Calculated properties

crystal & space group & theory & result \\
\hline
Co1 Se5 Ta2 & Cmcm, No. 63 & r2SCAN+rVV10 & average QTAIM charge of Co 0.17 e; average QTAIM charge of Ta 1.77 e; average QTAIM charge of Se -0.74 e \\
BaZr(AsO4)2 & P-3 & r2SCAN & average QTAIM charge of Ba 1.70 e; average QTAIM charge of Zr 2.78 e; average QTAIM charge of As 2.86 e; average QTAIM charge of O -1.28 e \\
PtAg2Au6 & C2/m & r2SCAN & average QTAIM charge of Pt -0.17 e; average QTAIM charge of Ag 0.29 e; average QTAIM charge of Au -0.07 e \\
Fe2 Pd1 Pt1 & Cmmm, No. 65 & r2SCAN & average QTAIM charge of Fe 0.69 e; average QTAIM charge of Pd -0.49 e; average QTAIM charge of Pt -0.88 e \\
La1 Sc2 Y1 & Fm-3m, No. 225 & r2SCAN & average QTAIM charge of La 0.28 e; average QTAIM charge of Y 0.78 e; average QTAIM charge of Sc -0.53 e \\
ordered LiBr0.5Cl0.5 & P3m1, No. 156 & r2SCAN & average QTAIM charge of Li 0.90 e; average QTAIM charge of Br -0.89 e; average QTAIM charge of Cl -0.91 e \\
LaYRh2Ga2 & P-3m1 & r2SCAN & average QTAIM charge of La 1.53 e; average QTAIM charge of Y 1.69 e; average QTAIM charge of Rh -1.38 e; average QTAIM charge of Ga -0.23 e \\
I1 Mg2 Na1 O6 & Pnnm, No. 58 & r2SCAN & average QTAIM charge of Na 0.89 e; average QTAIM charge of Mg 1.77 e; average QTAIM charge of I 3.69 e; average QTAIM charge of O -1.35 e \\
C2H3ClOS & Pnma, No. 62 & r2SCAN+rVV10 & average QTAIM charge of C 0.44 e; average QTAIM charge of H 0.09 e; average QTAIM charge of O -1.18 e; average QTAIM charge of S 0.26 e; average QTAIM charge of Cl -0.24 e \\
Li2 Np1 Rb2 Se4 & C2/m, No. 12 & r2SCAN+rVV10 & average QTAIM charge of Rb 0.80 e; average QTAIM charge of Li 0.87 e; average QTAIM charge of Np 1.91 e; average QTAIM charge of Se -1.31 e \\
Ag1 Ba2 Ir3 Sn4 & P-4m2, No. 115 & r2SCAN & average QTAIM charge of Ba 1.29 e; average QTAIM charge of Ir -1.27 e; average QTAIM charge of Ag -0.33 e; average QTAIM charge of Sn 0.39 e \\
Sr6AlSb2 & P-62m & r2SCAN+rVV10 & average QTAIM charge of Sr 1.21 e; average QTAIM charge of Al -2.87 e; average QTAIM charge of Sb -2.20 e \\